1. calcium rhodium antimonide Ca₂Rh₂Sb (space group C2/c), (100) surface, film 4.8 angstroms in thickness: PBEsol work function 3.32 eV
2. Te₃As₄ (space group C2/m), Asᵢ⁰, 42-site supercell, μ_As at the As-rich limit: PET-OMAD-S (machine-learned potential) (remark: doubtful: it includes the strain energy of another functional's geometry) ΔE_f 1.04 eV
3. GaLiAs₂O₇ (space group C2), V(O)⁰ (site 1 of 4), 33-atom simulation cell, with respect to the elemental phases: r2SCAN ΔE_f 2.75 eV
4. cubic ReO3 (space group Pm-3m), As substituting for O, 1 in 24: HSE06 (remark: doubtful: it includes the strain energy of another functional's geometry) energy of substitution 4.99 eV